DFT results

At the r2SCAN level, Ba2BiVO6 (Cmc21) shows a first-order pressure coefficient of the electronic gap of -23.2 meV/GPa, a calculated band-gap deformation potential dE_g/d ln V of 0.89 eV, a calculated hydrostatic deformation potential of the lowest direct gap (dE/d ln V) of 0.79 eV and a bulk modulus (K) of 38.2 GPa.
According to r2SCAN+rVV10, C8H9BrOS (#2) has a first-order pressure coefficient of the electronic gap of -146 meV/GPa, a calculated band-gap deformation potential dE_g/d ln V of 1.68 eV, a calculated hydrostatic deformation potential of the lowest direct gap (dE/d ln V) of 1.96 eV and a bulk modulus (K) of 11.6 GPa.
At the r2SCAN+rVV10 level, ZrCl3 (#12) shows a first-order pressure coefficient of the electronic gap of -89.4 meV/GPa, a calculated band-gap deformation potential dE_g/d ln V of 1.55 eV, a calculated hydrostatic deformation potential of the lowest direct gap (dE/d ln V) of 1.40 eV and a bulk modulus (K) of 17.3 GPa.
According to r2SCAN, Bi8Ti4O21 (#5) has a first-order pressure coefficient of the electronic gap of 27.3 meV/GPa, a calculated band-gap deformation potential dE_g/d ln V of -2.06 eV, a calculated hydrostatic deformation potential of the lowest direct gap (dE/d ln V) of -0.70 eV and a bulk modulus (K) of 75.5 GPa.